Simulation summary

Calculations on Si replacing Sb in trigonal Ge₂SbGaTe₄Se (space group P3m1) (site fraction 1/4) with rVV10 yield a theoretical gap between the highest occupied and lowest unoccupied levels of 0.000 eV.
Calculations on S substituting for Se (site 2 of 3) in Ga4TeSe3 (space group P3m1) (1 in 12) with DFT-PBE yield a theoretical gap between the highest occupied and lowest unoccupied levels of 0.520 eV.